Calculated properties

SCC-DFTB+LJ (tight binding) predicts that C34H24S2 (C2/c, no. 15) has a calculated minimum direct energy gap of 0.999 eV.

evGW@r²SCAN gives In3GaPAs3 (Cm, no. 8) (biaxial ε_∥ = -1%, (001) plane) a calculated minimum direct energy gap of 0.722 eV.

HISS gives C6H16Al2Cl4N2 (P-1, no. 2) (uniaxially strained by +0.5% along [010]) a calculated minimum direct energy gap of 7.963 eV.

HSE06 hybrid DFT predicts that BaCaAsBr (R-3m) has a calculated minimum direct energy gap of 2.835 eV.

HSE06+D3(BJ) predicts that C14H10N4O4 (P-1, no. 2) has a calculated minimum direct energy gap of 4.214 eV.

PBEsol+U predicts that Pb3ZrTi2O9 (P4/mmm, no. 123) (P = 6 GPa) has a calculated minimum direct energy gap of 1.847 eV.

r2SCAN meta-GGA gives Lu2ScAlO6 (C2/m) (+1.5% uniaxial strain along [010]) a calculated minimum direct energy gap of 4.540 eV.

MS-B86bl gives Ru2As2TeSe (P-1, no. 2) (keeping the Fe2As2TeSe lattice) a calculated minimum direct energy gap of 1.191 eV.

HSE06 hybrid DFT predicts that BaPbAl4S8 (P422, no. 89) has a calculated minimum direct energy gap of 4.170 eV.

HSE06 hybrid DFT predicts that PbGe4SiN8 (I-4) (+1.6% uniaxial strain along [001]) has a calculated minimum direct energy gap of 2.743 eV, an E_strain of 1.453 meV per atom and a uniaxial stress (tension positive) of 2.615 GPa.

HSE06 hybrid DFT predicts that Cu4B4TeSSe6 (P1) has a calculated minimum direct energy gap of 2.236 eV.

HSE06 hybrid DFT gives In3Ga4P6As (R3m, no. 160) a calculated minimum direct energy gap of 1.498 eV.

AM05 gives NaGaTe2 (P-4m2, no. 115) a calculated minimum direct energy gap of 0.446 eV.

r²SCAN+D3(BJ) gives C10H8N2S2 (P21/c, no. 14) (P = 1.5 GPa) a calculated minimum direct energy gap of 3.014 eV.

r²SCAN+D3(BJ) gives KGaBiH (P3m1, no. 156) a calculated minimum direct energy gap of 0.290 eV.

DD-r²SCANH gives C6H4ClNO (P21, no. 4) (biaxial ε_∥ = -2%, (100) plane) a calculated minimum direct energy gap of 3.165 eV.